r2SCAN predicts that a P_{i} center in Hf4CN3 in R-3m, rhombohedral has a ΔM_tot of the cell on adding one P atom of 0.00 μB.

r2SCAN gives Ca2Pd4Ge3 in Cmcm, orthorhombic a shear elastic modulus of 20 GPa and a Young's modulus of 55 GPa.

r2SCAN+rVV10 predicts that Pd5Te2 in C2/m, monoclinic has a V/N of 17.2 Å³/atom.

r2SCAN predicts that a (113) slab of TaWMo in Fmm2, orthorhombic has a surface energy γ of 3.11 J m⁻².

r2SCAN predicts that chalcopyrite magnesium silicon phosphide in I-42d, tetragonal has a density ρ of 2.28 g/cm^3, an E_hull (compound itself excluded from the hull) of -76 meV/atom and an energy of cohesion of 3.82 eV per atom. Experiment gives it a density of 2.3 g/cm³ (chalcopyrite, 298 K, X-ray).

r2SCAN+rVV10 predicts that BiTeSe4 in P2/m, monoclinic has a magnetic moment per atom of 0.00 Bohr magnetons per atom.

RPA, on RPBE's structures gives a (100) slab of FeB-type YNi in Pnma, orthorhombic an OH adsorption energy E_ads calculated within the random-phase approximation (RPA) of -2.27 eV.

r2SCAN predicts that a (10-12) slab of Lu5Pt3 in P6_3/mcm, hexagonal has a work function φ of 3.34 eV.

r2SCAN predicts that Hf3Ni5 in Cmcm has a bulk elastic modulus of 177 GPa.

r2SCAN predicts that CaPtGa2 in Cmcm, orthorhombic has a density ρ of 8.15 g/cm^3, an E_hull (compound itself excluded from the hull) of -9 meV/atom, an energy of cohesion of 4.21 eV per atom and a DOS(EF) of 0.41 per eV per atom.

r2SCAN gives TaW4Mo4 in I4/mmm, tetragonal a bulk elastic modulus of 286 GPa.

r2SCAN+rVV10 predicts that RbTlZrSe3 in P2_1/m, monoclinic has an area-normalized exfoliation energy of 25.5 meV/Å^2 and an exfoliation energy per unit area without the van der Waals term of 9.6 meV/Å^2.

r2SCAN gives the (0001) surface of IrPt2 in P-3m1 a work function φ of 5.64 eV.

r2SCAN+rVV10, against HSE06's band edges predicts that a Bi_{Se} center in SiSeS in P2_1/c, monoclinic has a donor ionization energy of 2.26 eV, an acceptor level above the VBM of 2.63 eV and a trap depth of the deepest defect level, relative to the nearest band edge of 1.43 eV.

GW (G0W0 from r2SCAN) predicts that Ba8Pt8MoTe7O48 in P312, trigonal (start: r²SCAN) has a calculated band gap of 3.58 eV.

r2SCAN gives the (111) surface of C49 TiSi2 in Cmcm a surface energy γ of 1.68 J m⁻².

r2SCAN predicts that URu2Zn in P4/mmm, tetragonal has a magnetic moment per atom of 0.08 Bohr magnetons per atom.

PBEsol gives a (10-14) slab of Sc2N in R-3m, rhombohedral a surface energy γ of 1.34 J m⁻².

r2SCANh gives Ga15SbN16 in Im-3m, cubic a density ρ of 7.45 g/cm^3 and an E_hull (compound itself excluded from the hull) of 570 meV/atom.

r2SCAN+rVV10 gives the (21-30) surface of wurtzite ZnTe in P63mc a surface energy γ of 0.40 J m⁻². In experiments on ZnTe (F-43m), the surface energy is 0.56 J/m² ((110) face, fracture energy, fracture experiments).

r2SCAN predicts that spinel magnesium gallate in Fd-3m, cubic has a density ρ of 5.22 g/cm^3, an E_hull (compound itself excluded from the hull) of 20 meV/atom and an energy of cohesion of 5.05 eV per atom. In the lab, it shows a density of 5.33 g/cm³ (inverse spinel).

r2SCAN gives CaNiAs in I41md a density ρ of 5.06 g/cm^3, an E_hull (compound itself excluded from the hull) of 6 meV/atom, an energy of cohesion of 4.10 eV per atom and a DOS(EF) of 0.47 per eV per atom.

r2SCAN predicts that NbIn31P32 in P-43m, cubic has a density ρ of 4.69 g/cm^3, an E_hull (compound itself excluded from the hull) of 37 meV/atom and an energy of cohesion of 3.32 eV per atom.

r2SCAN gives U3Ni3Sb4 in I-43d, cubic a formation enthalpy of -0.65 eV per atom.

r2SCAN+rVV10 gives a (0001) slab of ScInSe3 in R3m, rhombohedral (remark: may be polar) a surface energy γ of 0.26 J m⁻².

r2SCAN gives a Br_{i} center in V2SiO7 in Pa-3, cubic a binding energy of an extra bromine atom to the host lattice of -2.88 eV, a lattice volume expansion due to a single bromine interstitial of 1.2 Å3 and a ΔM_tot of the cell on adding one Br atom of 1 μB.

r2SCAN, against HSE06's band edges predicts that interstitial Co in MgBeSn2P4 in I-4 has a donor ionization energy of 0.68 eV, an acceptor level above the VBM of 1.65 eV and a trap depth of the deepest defect level, relative to the nearest band edge of 0.68 eV.

r2SCANh gives Ag3CuS2 in I41/a a formation enthalpy of -0.19 eV per atom.

r2SCAN+rVV10 gives Sr9In4H in I4/m, tetragonal a shear elastic modulus of 11 GPa and a Young's modulus of 29 GPa.

r2SCAN predicts that trirutile nickel tantalate has a calculated Eg^dir of 2.78 eV and a calculated Eg (with SOC) of 2.76 eV.

HSE06 gives Li2Cd2W2O9 in P-3c1, trigonal a formation enthalpy of -1.91 eV per atom.

r2SCAN gives SrCu5Al7 in Imm2, orthorhombic a magnetic moment per atom of 0.00 Bohr magnetons per atom.